## calcium ferrite-type SrIn$_{2}$O$_{4}$, O monovacancy, 4c site (0.48, 0.25, 0.28)
r2SCAN with HSE06 band edges results
remark: further charges may be stable
number of unpaired electrons (q = +2): 0.00
number of unpaired electrons (q = +1): 1
number of unpaired electrons (q = 0): 0.00

## AgZn2AlSe4 (space group I-42m), Zn vacancy, in the growth that favours it most
r2SCAN with HSE06 band edges results
remark: further charges may be stable
formation energy (E$_{F}$ = E$_{g}$/2): 0.88 eV

## Cr3Si-type Mo$_{3}$Al, dilute Sc impurity
r2SCAN results
remark: it replaces Mo
dissolution enthalpy under solute-saturated conditions: 0.71 eV
solute relaxation volume: 4.5 Å³ per solute atom
strongest impurity–vacancy binding energy (vacancy on a neighbouring site): 0.98 eV

## ZnInGaO$_{4}$ (space group Cmcm)
r2SCAN results
distance to the convex hull: 62 meV per atom
atomisation energy per atom: 4.42 eV per atom
mass per unit volume: 6.25 g/cm³
measured: ZnInGaO4 (R-3m): density = 6.1 g/cm³ (single crystal, epitaxial film, X-ray reflectivity)